DFT results

We ran r²SCAN on Ca3 Li4 N6 Si2 in C2/m and found that its energy of formation is -1.15 eV per atom.

When scandium hafnium molybdenum carbide (ScHfMo₃C₅) in P6₃mc is calculated with r²SCAN, the energy of formation is -0.43 eV per atom.

When strontium titanium oxide (SrTi₃O₇) in I4̄m2 is calculated with r²SCAN, the energy of formation is -3.33 eV per atom.

We ran r2SCAN+rVV10 on Ag1 As1 Ba2 Sr1 Te2 in P6₃/mmc and found that its energy of formation is -1.58 eV per atom.